DFT results

Q: What does r2SCAN+rVV10 give for MoO2Br2 adsorbed on a full inhibitor layer of acetic acid (bound by AcOH → C2H3O2* + ½ H2; 5.6 per nm²), less one molecule per cell, on bare TiN(100) (1.78 nm² cell)?
A: The shortest O–Ti distance between the molecule and the surface (O in the molecule, Ti in the surface) is 1.96 angstrom, the h(Mo) of the precursor above the uppermost heavy atom of the unperturbed layer is -1.1 angstrom and the Bader charge of the adsorbate is -1.05 e.